[PET-OMAD-S (machine-learned potential)] CsCl-type LaCd: C11 = 38.13 GPa, C12 = 49.44 GPa, C44 = 24.28 GPa
[PBEsol] δ-TiH2 (remark: doubtful: the cell is unstable against strain in DFT): C11 = 127.4 GPa, C12 = 163.4 GPa, C44 = -14.98 GPa
[PET-OMAD-S (machine-learned potential)] AgCuAl2 (space group Fm-3m) (remark: doubtful: the cell is unstable against strain in DFT): C11 = 87.16 GPa, C12 = 114.0 GPa, C44 = 28.70 GPa
[PBEsol] β-NaN3, at 6 GPa: C11 = 58.84 GPa, C12 = 39.90 GPa, C13 = 49.84 GPa, C33 = 168.7 GPa, C44 = -35.48 GPa